DFT results

Q: What does r2SCAN on HSE06 geometries give for Al on Si's site next to a vacancy of N in β-Si3N4 in P63/m (charge +1, spin 1/2, on the N site with 3 Si at a mean 1.73 Å, about Cs symmetry, nucleus: N with 3 Si at 1.69 to 1.76 Å, 1.69 Å from the atom with the most spin) (remark: this charge is never the stable one; in a test radical the isotropic part was over 25% off the all-electron value)?
A: The isotropic hyperfine parameter A_iso of ¹⁴N is 18.9 MHz and the ¹⁴N anisotropic hyperfine constant b (A∥ = a + 2b) is 3.33 MHz.

Q: What does DD-PBE0 on HSE06 geometries give for the vacancy-iron pair (V_Ga–Fe_Ga) in wurtzite GaN in P6₃mc, hexagonal (charge -2, spin 3, about C1 symmetry, nucleus: N with 3 Ga at 1.92 to 1.93 Å, 3.88 Å from the atom with the most spin)?
A: The isotropic hyperfine parameter A_iso of ¹⁴N is 5.73 MHz, the ¹⁴N anisotropic hyperfine constant b (A∥ = a + 2b) is 6.28 MHz, the ¹⁴N quadrupole coupling constant e²qQ/h is 3.92 MHz and the Voronoi atomic spin population ρ is 0.821 electrons.

Q: What does PBEsol on HSE06 geometries give for arsenic replacing aluminum in wurtzite AlN in P6₃mc, hexagonal (charge +1, spin 1/2, about Cs symmetry, nucleus: N with 3 Al at 1.90 to 1.94 Å and 1 As at 1.94 Å, 3.32 Å from the atom with the most spin, mean of 2 alike) (remark: this charge is never the stable one)?
A: The isotropic hyperfine parameter A_iso of ¹⁴N is 53.7 MHz, the ¹⁴N anisotropic hyperfine constant b (A∥ = a + 2b) is 6.92 MHz, the ¹⁴N quadrupole coupling constant e²qQ/h is 2.30 MHz and the Voronoi atomic spin population ρ is 0.147 electrons.

Task: estimate the r2SCAN on HSE06 geometries result for a vacancy of Si in Si2N2O in Cmc21 (charge -3, spin 1/2, about C1 symmetry, nucleus: N with 2 Si at 1.65 to 1.67 Å, with the most spin) (remark: in a test radical the isotropic part was over 25% off the all-electron value).
Answer: isotropic hyperfine parameter A_iso of ¹⁴N 55.9 MHz and ¹⁴N anisotropic hyperfine constant b (A∥ = a + 2b) 32.4 MHz